| Formula | Space group | Case | Functional | Remark | Result |
|---|---|---|---|---|---|
| trigonal In5AlAs6 | P31m, #157 | (10-10) facet, thickness t = 6.4 Å | HSE06 hybrid DFT | - | E_vac − E_VBM 5.58 eV |
| tetragonal HfNiSi2 | P4/nmm, #129 | substitutional Pt impurity at the Ni site (Pt_Ni), substitution level 1/8 | DFT-LDA | doubtful: it includes the strain energy of another functional's geometry | substitutional energy 0.05 eV |
| Ba2SrAg | Pnma | (010) surface, 11.1 Å film | r2SCAN+SOC | - | surface energy 0.37 J/m² |
| antiperovskite PdCu3N | - | substitutional B impurity at the N site (B_N), substitution level 1/7 | r2SCAN meta-GGA | - | N(E) within ~0.4 eV of EF 0.184 states/eV per atom |
| monoclinic ZrNbTi6Si8 | P2/m, #10 | neutral Si vacancy (V_Si) (next to 1 Nb, 4 Si, 5 Ti and 2 Zr), supercell of 32 atoms | r2SCAN meta-GGA | - | N(E) within ~0.4 eV of EF 0.607 states/eV per atom |
| monoclinic Sr2ZrTiO6 | C2/m, #12 | neutral Sr vacancy (V_Sr), supercell of 30 atoms | r2SCAN meta-GGA | - | mean outward displacement of first-shell atoms from the defect site 0.228 angstrom; largest atomic shift in the host crystal 0.265 angstrom |
| tetragonal GaBAs2 | I-42d, #122 | neutral As vacancy (V_As), vs. pure elements, 64 atoms/cell | r2SCAN meta-GGA | - | formation enthalpy 3.75 eV |
| monoclinic Si2CGe | Pm, #6 | neutral Si vacancy (V_Si) (site 8 of 8), vs. pure elements, 32 atoms/cell | AM05 | doubtful: it includes the strain energy of another functional's geometry | formation enthalpy 1.23 eV |
| Sr2CaZn9 | C2/m | (100) surface, 9.0 Å film | DFT (PBEsol) | doubtful | N(E) within ~0.2 eV of EF 0.559 states/eV per atom |
| trigonal Mg3Cd3S2Se4 | P3m1, #156 | substitutional Sb impurity at the Cd site (Sb_Cd) (next to 3 S and 1 Se), substitution level 1/12 | r2SCAN+rVV10 | - | calculated max. energy gap near EF 0.687 eV; calculated highest occupied to lowest unoccupied eigenvalue gap 0.558 eV |
| tetragonal MgCrIn5 | P4/mmm, #123 | - | r2SCAN meta-GGA | - | N(E) within ~0.4 eV of EF 0.409 states/eV per atom; maximum site-projected spin moment 3.694 μ_B |
| orthorhombic Ru3CoRh2Al6 | Cmmm, #65 | substitutional Ni impurity at the Co site (Ni_Co), substitution level 1/4 | r2SCAN meta-GGA | - | substitutional energy -0.50 eV |